DFT results

Q: What does r2SCAN meta-GGA give for Ba2Zn2AsPO (Cm)?
A: The bulk modulus B is 58 GPa.

Q: What does r2SCAN meta-GGA give for La2YRh4Ge3 (P-4m2)?
A: The bulk modulus B is 122 GPa.